Computed values

Crystal  Symmetry  Method  Result
Cs5BiO (cesium bismuth oxide)  Immm  r2SCAN+rVV10 shifted to the HSE06 gap  refractive index at 589 nm (along a) 3.06; refractive index at 589 nm (along b) 2.36; refractive index at 589 nm (along c) 3.36
C4H2CdN2O2  C2/c  r2SCAN+rVV10 shifted to the HSE06 gap  refractive index at 589 nm (at 29° from a) 1.67; refractive index at 589 nm (along b) 2.06; refractive index at 589 nm (at 14° from c) 2.22